Q: What does r2SCAN meta-GGA give for Nb2TiZnO8 (#3)?
A: The average Zn Bader charge is 1.43 e, the average Ti Bader charge is 2.38 e, the average Nb Bader charge is 2.88 e and the average O Bader charge is -1.20 e.

Task: estimate the r2SCAN+rVV10 result for BiY4Se3 (#65).
Answer: formation energy from the elements -1.79 eV/atom

Task: estimate the HSE06 hybrid DFT result for scheelite-type OsKO4.
Answer: calculated band gap 1.79 eV

Q: What does r2SCAN+U+rVV10 give for CsTlVCl6 (C2)?
A: The absolute difference between majority- and minority-spin VBM energies is 0.14 eV and the opposite-spin CBM relative to the overall CBM is 0.90 eV.

Task: estimate the r2SCAN meta-GGA result for Rh2Sm3 (#148).
Answer: samarium 5d occupation number per atom 2.0, occupied Sm 5d band center relative to the Fermi level -2.17 eV, rhodium 4d occupation number per atom 8.4 and occupied Rh 4d band center relative to the Fermi level -2.46 eV

Task: estimate the r2SCAN+rVV10 result for La6AuAs5 (C2/m).
Answer: lanthanum 5d occupation number per atom 2.0, lanthanum 4f occupation number per atom 0.1, occupied La 4f band center relative to the Fermi level -2.07 eV, gold 5d occupation number per atom 9.6, occupied Au 5d band center relative to the Fermi level -5.05 eV and arsenic 4s occupation number per atom 1.5

Task: estimate the r2SCAN+rVV10 result for ordered CdTe0.75S0.25 (#31).
Answer: VB1–VB2 splitting 0.00 eV

Task: estimate the r2SCAN meta-GGA result for RuFeTi2 (#123).
Answer: Ti atomic magnetic moment μ(Ti) -0.35 μB, Fe atomic magnetic moment μ(Fe) 1.20 μB and Ru atomic magnetic moment μ(Ru) 0.05 μB